Computed values

Calculations on the bond scission of adsorbed CH3CH2C that gives CH3CHC* and H* on platinum (111) with r2SCAN+rVV10//rev-vdW-DF2 (remark: not checked against measurements) yield a ΔE of reaction with adsorbates at infinite separation of 0.04 eV.
With optB88-vdW//rev-vdW-DF2, we obtain for the reaction AlH2I* → AlHI* + H* on Mo(110) (remark: this method puts whole depositions too far uphill; a bond is so stretched that an adsorbate may be little more than its pieces; an adsorbate has partly split) a ΔE of reaction with adsorbates at infinite separation of -0.01 eV.